4H-carborundum (P6$_{3}$mc), C-site Ge (Ge$_{C}$), 4H polytype, hexagonal (h) C site, charge +1, 1 unpaired electron, no free-carrier scattering, 1e20 defects/cm³ / HSE06 (partly with r²SCAN force constants) + T-matrix and Boltzmann transport (remark: the same calculation in r2SCAN missed its lab check on dopants that give free carriers; the defect's scattering is probably a little low; leaves out scattering by the defect's spin or reorientation; rough, as its electronic state depends on the k-points; the force constants are rough) / mean phonon-defect scattering rate from the force-constant change alone (2 THz) 1.1 ns⁻¹ / mean phonon-defect scattering rate from the force-constant change alone (3 THz) 6.9 ns⁻¹ / mean phonon-defect scattering rate from the force-constant change alone (4 THz) 29 ns⁻¹ / mean phonon-defect scattering rate from the force-constant change alone (6 THz) 150 ns⁻¹ / mean phonon-defect scattering rate from the force-constant change alone (8 THz) 220 ns⁻¹ / mean phonon-defect scattering rate from the force-constant change alone (12 THz) 100 ns⁻¹